DFT results

the surface reaction MoO(CH3)Cl3(ads) + H(ads) → MoOCl3(ads) + CH4(ads) on Mo(111) was studied in harmonic transition-state theory on r2SCAN+rVV10//rev-vdW-DF2 (remark: the same calculation in rev-vdW-DF2 missed its lab check on barriers; only an estimate, as no saddle converged; a reactant or product has no intact minimum; further bonds break past the saddle), where its log10 of the forward rate constant in s⁻¹ (200 °C, per site at unit coverages) equals 11.4, its log10 of the forward rate constant in s⁻¹ (300 °C, per site at unit coverages) equals 11.9 and its log10 of the forward rate constant in s⁻¹ (400 °C, per site at unit coverages) equals 12.2.
Within harmonic transition-state theory on r2SCAN+rVV10//rev-vdW-DF2, the loss of one H atom from adsorbed CH3NHCHCH2 to the Ru(0001) surface, leaving CH3NHCCH2* and H* (remark: the same calculation in rev-vdW-DF2 missed its lab check on barriers) is found to have a log10 of the forward rate constant in s⁻¹ (200 °C) of 10.8, a log10 of the forward rate constant in s⁻¹ (300 °C) of 11.3, a log10 of the forward rate constant in s⁻¹ (400 °C) of 11.6, a log10 of the backward rate constant in s⁻¹ (300 °C, per site at unit coverages) of 6.9 and a log10 of the reaction probability per collision from the gas (300 °C) of 0.0.
the surface reaction CH3NC(CH3)NCH2(ads) + O(ads) → CH3NC(CH3)NCH(ads) + OH(ads) on Ir(111) was studied in harmonic transition-state theory on RPBE//rev-vdW-DF2, where its log10 of the forward rate constant in s⁻¹ (200 °C, per site at unit coverages) equals 0.4, its log10 of the forward rate constant in s⁻¹ (300 °C, per site at unit coverages) equals 2.6, its log10 of the forward rate constant in s⁻¹ (400 °C, per site at unit coverages) equals 4.2 and its log10 of the backward rate constant in s⁻¹ (300 °C, per site at unit coverages) equals 5.3.
Within harmonic transition-state theory on optB88-vdW//rev-vdW-DF2, the loss of one H atom from adsorbed CH3CH2CH2 to the Rh(211) surface, leaving CH3CHCH2* and H* (remark: the same calculation in rev-vdW-DF2 missed its lab check on barriers) is found to have a log10 of the forward rate constant in s⁻¹ (200 °C) of 11.8, a log10 of the forward rate constant in s⁻¹ (300 °C) of 11.9, a log10 of the forward rate constant in s⁻¹ (400 °C) of 12.1 and a log10 of the backward rate constant in s⁻¹ (300 °C, per site at unit coverages) of 7.1.